Simulation summary

We ran r2SCAN on N on O's site next to a vacancy of In in bixbyite In2O3 [Ia-3] (on the In site with 6 O neighbours at a mean 2.19 Å, net spin 1 μB at charge +3 and 0 μB at charge +2) (remark: it has rearranged away from the named sites; one charge is never the lowest (negative U); the same atoms are lower as another defect; one charge would lose its carrier to a band; such values missed their lab check) and found that its effective phonon energy ħΩ in charge state +3, along the +3/+2 configuration coordinate is 22 meV, its relaxation energy in charge state +2, from the equilibrium geometry of charge state +3 is 0.66 eV, its Huang–Rhys factor in charge state +2, starting from the geometry of charge state +3 is 18, its effective phonon energy ħΩ in charge state +2, along the +3/+2 configuration coordinate is 30 meV and its spectral width of the emission at T = 0 K (e⁻ capture, initial q = +3) is 0.42 eV.

When lanthanum substituting for zirconium (La(Zr)) in monoclinic ZrO₂ [P2₁/c, #14] (overall spin moment 2 μB when the defect charge is +1, 1 μB when it is 0) is calculated with HISS (remark: the same atoms are lower as another defect; such values missed their lab check), the effective phonon energy ħΩ in charge state +1, along the +1/0 configuration coordinate is 38 meV, the relaxation energy in charge state 0, from the equilibrium geometry of charge state +1 is 1.43 eV, the Huang–Rhys factor in charge state 0, starting from the geometry of charge state +1 is 33, the effective phonon energy ħΩ in charge state 0, along the +1/0 configuration coordinate is 39 meV and the spectral width of the emission at T = 0 K (e⁻ capture, initial q = +1) is 0.62 eV.

We ran HSE06 on aluminum substituting for yttrium (Al(Y)) in cubic Y₂O₃ [Ia3̄, #206] (Y site, CN = 6 (O), d_avg = 2.28 Å, M = 2 μB (q = +2), 1 μB (q = +1)) (remark: such values missed their lab check) and found that its effective phonon energy ħΩ in charge state +2, along the +2/+1 configuration coordinate is 32 meV, its relaxation energy in charge state +1, from the equilibrium geometry of charge state +2 is 1.17 eV, its Huang–Rhys factor in charge state +1, starting from the geometry of charge state +2 is 29 and its effective phonon energy ħΩ in charge state +1, along the +2/+1 configuration coordinate is 36 meV.

We ran HISS on sodium substituting for indium (Na(In)) in ZB InP (overall spin moment 0 μB when the defect charge is 0, 1 μB when it is -1) (remark: the spin is unsure; one vibration describes it poorly; such values missed their lab check) and found that its effective phonon energy ħΩ in charge state 0, along the 0/-1 configuration coordinate is 31 meV, its Huang–Rhys factor in charge state -1, starting from the geometry of charge state 0 is 68 and its effective phonon energy ħΩ in charge state -1, along the 0/-1 configuration coordinate is 26 meV.

We ran r2SCAN on Cd on Ga's site next to a vacancy of Ga in wurtzite GaN [P63mc] (net spin 2 μB at charge +2 and 1 μB at charge +1) (remark: the same atoms are lower as another defect; one charge would lose its carrier to a band; such values missed their lab check) and found that its effective phonon energy ħΩ in charge state +2, along the +2/+1 configuration coordinate is 31 meV, its relaxation energy in charge state +1, from the equilibrium geometry of charge state +2 is 0.44 eV, its Huang–Rhys factor in charge state +1, starting from the geometry of charge state +2 is 12, its effective phonon energy ħΩ in charge state +1, along the +2/+1 configuration coordinate is 29 meV and its spectral width of the emission at T = 0 K (e⁻ capture, initial q = +2) is 0.33 eV.

When magnesium substituting for gallium neighboring a gallium-site vacancy (Mg(Ga)–V(Ga)) in beta-Ga₂O₃ (Ga sites with 4 O at avg. 1.84 Å and 6 O at avg. 2.00 Å, spin moment 1 μB for charge +1 and 2 μB for charge 0, metastable state at charges +1 and 0) is calculated with r2SCAN (remark: the same atoms are lower as another defect; may be a broken-symmetry spin state; one charge is never the lowest (negative U); the pair isn't bound at some charges; such values missed their lab check), the effective phonon energy ħΩ in charge state +1, along the +1/0 configuration coordinate is 28 meV, the relaxation energy in charge state 0, from the equilibrium geometry of charge state +1 is 0.88 eV, the Huang–Rhys factor in charge state 0, starting from the geometry of charge state +1 is 22, the effective phonon energy ħΩ in charge state 0, along the +1/0 configuration coordinate is 31 meV and the spectral width of the emission at T = 0 K (e⁻ capture, initial q = +1) is 0.48 eV.

We ran HSE06 on magnesium substituting for hafnium neighboring an oxygen-site vacancy (Mg(Hf)–V(O)) in monoclinic HfO₂ [P2₁/c, #14] (O site, CN = 3 (Hf), d_avg = 2.08 Å, M = 1 μB (q = +1), 0 μB (q = 0)) (remark: one charge is never the lowest (negative U); such values missed their lab check) and found that its effective phonon energy ħΩ in charge state +1, along the +1/0 configuration coordinate is 28 meV, its relaxation energy in charge state 0, from the equilibrium geometry of charge state +1 is 1.54 eV, its Huang–Rhys factor in charge state 0, starting from the geometry of charge state +1 is 42, its effective phonon energy ħΩ in charge state 0, along the +1/0 configuration coordinate is 33 meV and its spectral width of the emission at T = 0 K (e⁻ capture, initial q = +1) is 0.59 eV.

We ran HISS on fluorine substituting for oxygen neighboring lithium substituting for zinc (F(O)–Li(Zn)) in InGaZnO₄ [P2/m, #10] (ordered cation arrangement, at the O site with 3 In and 1 Zn nearest neighbours, mean distance 2.12 Å, net magnetization 1 μB in charge state +1 and 0 μB in charge state 0, metastable structure in charge state +1) (remark: such values missed their lab check) and found that its effective phonon energy ħΩ in charge state +1, along the +1/0 configuration coordinate is 31 meV, its relaxation energy in charge state 0, from the equilibrium geometry of charge state +1 is 1.43 eV, its Huang–Rhys factor in charge state 0, starting from the geometry of charge state +1 is 37, its effective phonon energy ħΩ in charge state 0, along the +1/0 configuration coordinate is 35 meV and its spectral width of the emission at T = 0 K (e⁻ capture, initial q = +1) is 0.56 eV.

We ran r2SCAN on boron substituting for carbon (B(C)) in beta-SiC (overall spin moment 1 μB when the defect charge is 0, 0 μB when it is -1) (remark: such values missed their lab check) and found that its effective phonon energy ħΩ in charge state 0, along the 0/-1 configuration coordinate is 53 meV, its relaxation energy in charge state -1, from the equilibrium geometry of charge state 0 is 0.32 eV, its Huang–Rhys factor in charge state -1, starting from the geometry of charge state 0 is 4.4, its effective phonon energy ħΩ in charge state -1, along the 0/-1 configuration coordinate is 65 meV and its spectral width of the emission at T = 0 K (e⁻ capture, initial q = 0) is 0.40 eV.

We ran r2SCAN on Ni on Ti's site in anatase TiO2 [I41/amd] (net spin 2 μB at charge +2 and 1 μB at charge +1) (remark: the same atoms are lower as another defect; one charge would lose its carrier to a band; such values missed their lab check) and found that its effective phonon energy ħΩ in charge state +2, along the +2/+1 configuration coordinate is 32 meV, its relaxation energy in charge state +1, from the equilibrium geometry of charge state +2 is 0.86 eV, its Huang–Rhys factor in charge state +1, starting from the geometry of charge state +2 is 17, its effective phonon energy ħΩ in charge state +1, along the +2/+1 configuration coordinate is 43 meV and its spectral width of the emission at T = 0 K (e⁻ capture, initial q = +2) is 0.43 eV.

We ran r2SCAN on indium substituting for aluminum (In(Al)) in α-Al₂O₃ (overall spin moment 1 μB when the defect charge is +1, 0 μB when it is 0) (remark: one charge would lose its carrier to a band; depends on the cell's size; such values missed their lab check) and found that its effective phonon energy ħΩ in charge state +1, along the +1/0 configuration coordinate is 47 meV, its relaxation energy in charge state 0, from the equilibrium geometry of charge state +1 is 0.47 eV, its Huang–Rhys factor in charge state 0, starting from the geometry of charge state +1 is 4.8, its effective phonon energy ħΩ in charge state 0, along the +1/0 configuration coordinate is 63 meV and its spectral width of the emission at T = 0 K (e⁻ capture, initial q = +1) is 0.52 eV.

We ran HSE06 on aluminum substituting for tin (Al(Sn)) in rutile SnO₂ [P4₂/mnm, #136] (overall spin moment 1 μB when the defect charge is 0, 0 μB when it is -1) (remark: such values missed their lab check) and found that its effective phonon energy ħΩ in charge state 0, along the 0/-1 configuration coordinate is 30 meV, its relaxation energy in charge state -1, from the equilibrium geometry of charge state 0 is 1.27 eV, its Huang–Rhys factor in charge state -1, starting from the geometry of charge state 0 is 31, its effective phonon energy ħΩ in charge state -1, along the 0/-1 configuration coordinate is 35 meV and its spectral width of the emission at T = 0 K (e⁻ capture, initial q = 0) is 0.55 eV.